Calculated properties

* surface reaction SiH2I2* → SiHI2* + H* over IrSi(011), Si-terminated, axes b < a < c, with a preadsorbed Ir density of 19.1 per nm², 1.57 nm² cell: optB88-vdW//rev-vdW-DF2 (remark: the same calculation in rev-vdW-DF2 missed its lab check on clean surfaces' barriers; the surface itself rearranges; an adsorbed state may be short-lived; the saddle has no imaginary mode on a rigid slab) reverse activation barrier from the separately adsorbed products 2.13 eV
* reaction N2* → 2 N* on Si-terminated tetragonal WSi2(112) precovered with 14.5 Si per nm², 1.24 nm² cell: RPBE//rev-vdW-DF2 (remark: the barrier may be far too high, as the path may not begin at the reactant's lowest pose; the search may have missed a lower arrangement of the layer) reverse activation barrier from the separately adsorbed products 4.04 eV, energy of the transition state relative to the gas-phase reactant 1.48 eV, energy of the transition state less that on the clean surface, both relative to the gas -0.21 eV
* decomposition of HCOOH* to CHOH* + O* on the (10-15) surface of ruthenium precovered with ethylbenzene at 1.8 molecules per square nanometer, 1.69 nm² cell, PhEt: ethylbenzene: optB88-vdW//rev-vdW-DF2 (remark: the same calculation in rev-vdW-DF2 missed its lab check on clean surfaces' barriers) reverse activation barrier from the separately adsorbed products 1.43 eV